Computed values

At the EAM (force field) level, rhombohedral Ag$_2$Pt$_3$Cu$_3$ (space group R$\bar{3}$m) shows a Debye temperature (elastic) of 269.0 K.
At the PBEsol level, LuScO3 (space group P63/mmc) shows a Debye temperature (elastic) of 462.1 K.
According to PBEsol, tetragonal Cs$_5$AuBr$_4$ (space group I4/mmm) has a Debye temperature (elastic) of 105.0 K.
At the PET-OMAD-S (machine-learned potential) level, monoclinic InAl$_2$P$_3$ (space group Cc) shows a Debye temperature (elastic) of 395.6 K.
According to r²SCAN, monoclinic FeP (space group C2/m) has a Debye temperature (elastic) of 576.1 K.
At the PBEsol level, monoclinic Sr$_2$Ni$_2$Sn$_2$N (space group C2/m) shows a Debye temperature (elastic) of 253.8 K.
According to PBEsol, Pd5Ag (space group C2/m) has a Debye temperature (elastic) of 285.7 K.
At the PBEsol level, tetragonal Mg$_3$Sc$_4$Rh (space group P4/mmm) shows a Debye temperature (elastic) of 303.0 K.
According to CHGNet 0.3.0 (machine-learned potential), orthorhombic WSi$_3$O$_8$ (space group C222) has a Debye temperature (elastic) of 582.0 K.
According to PET-MAD-S 1.6 (machine-learned potential), orthorhombic ordered Ga$_{0.2}$Al$_{0.8}$P$_{0.2}$As$_{0.8}$ (space group Imm2) has a Debye temperature (elastic) of 388.6 K.
At the PBEsol level, tetragonal CsPbCl$_2$Br (space group P4/mbm) shows a Debye temperature (elastic) of 143.4 K.
According to PBEsol, orthorhombic Ti$_3$Ge (space group Cmcm) has a Debye temperature (elastic) of 432.9 K.